compound, symmetry, system, theory, result
AuMg2AlTe4, I-42m, at 1.5 GPa, SevenNet-0 (machine-learned potential), volume 31.5 Å³ per atom
InGa3P3Bi, R3m, -, r²SCAN+SOC, volume 24.3 Å³ per atom
NbWMo2, P4/mmm, -, rSCAN, volume 16.2 Å³ per atom
MgLu2Zn, Fm-3m, -, r2SCAN meta-GGA, electron-phonon coupling constant λ 0.357; electrons' mean free path at 300 K 4.831 nm
LaB2C2, P4/mbm, -, DFT-LDA, calculated band gap 0.00 eV
MoW3, P2/m, on the lattice of TiW3, optB88-vdW, density of states within about 0.2 eV of the Fermi level 0.507 states/eV per atom; mean Fermi velocity 7.342 10⁵ m/s
Ga2GeTe, I-42d, +3% biaxial strain in the (001) plane, CAM-B3LYP, "calculated smallest direct gap 2.690 eV; energy relative to the unstrained cell 13.93 meV/atom; mean in-plane stress, positive in tension 2.674 GPa"
SnGe, P-3m1, -0.8% equibiaxial strain in (0001), HSE06 hybrid DFT, density of states within about 0.2 eV of the Fermi level 0.141 states/eV per atom